Simulation summary

In2ZnMgSr [I-4m2] by r2SCAN => ρ(300 K) 19.1 μΩ-cm
CuYSi [P-6m2] by PBEsol => ρ(300 K) 31.4 μΩ-cm
Al2AgBaSi [Imm2] by r2SCAN => ρ(300 K) 24.1 μΩ-cm
TiTa3N2 [P3m1] by PBEsol => ρ(300 K) 19.3 μΩ-cm
InPd5Sb [P4/mmm] by r2SCAN => ρ(300 K) 14.1 μΩ-cm
NiIrMo2 [Pmmm] by PBEsol => ρ(300 K) 16.4 μΩ-cm
Mg2Al [P63/mmc] by r2SCAN => ρ(300 K) 7.1 μΩ-cm
Nb6TaTi [Amm2], on the lattice of TiTaW6 by PBEsol => ρ(300 K) 27.5 μΩ-cm
Sc3S2 [R-3m], -1.2% uniaxial strain along [0001] by PBEsol => ρ(300 K) 92.8 μΩ-cm
VMo2Si6 [C222], on the lattice of Ti2VSi6 by PBEsol => ρ(300 K) 36.4 μΩ-cm
Ga2Zn2LaSr [P-3m1] by PBEsol => ρ(300 K) 50.1 μΩ-cm
Al3ZnSc2 [P6_3/mmc] by r2SCAN => ρ(300 K) 31.7 μΩ-cm